Computed values

At the r2SCAN+U+rVV10 level, Na₃MoO₄ (Pmn2₁, #31) shows a shear modulus G of 18 GPa and a modulus of elasticity in tension of 48 GPa.
At the r²SCAN level, Cs₂Pd₃ (R3̄m, #166) shows a shear modulus G of 11 GPa and a modulus of elasticity in tension of 27 GPa.
According to PBEsol, MgNi3Si2 (P63/mmc) has a shear modulus G of 72 GPa and a modulus of elasticity in tension of 185 GPa.
According to r²SCAN, Mn₆N (C2/m, #12) has a shear modulus G of 69 GPa and a modulus of elasticity in tension of 163 GPa.
At the r²SCAN level, monoclinic FeNbO4 (P2/c) shows a shear modulus G of 77 GPa and a modulus of elasticity in tension of 206 GPa.
According to r2SCAN+rVV10, Pd(AsF₆)₂ (P1̄, #2) has a shear modulus G of 16 GPa and a modulus of elasticity in tension of 40 GPa.
According to r2SCAN+rVV10, HgCd₂Se₂S (Cmc2₁, #36) has a shear modulus G of 14 GPa and a modulus of elasticity in tension of 38 GPa.
At the r²SCAN level, Nb₅V (C2/m, #12) shows a shear modulus G of 36 GPa and a modulus of elasticity in tension of 100 GPa.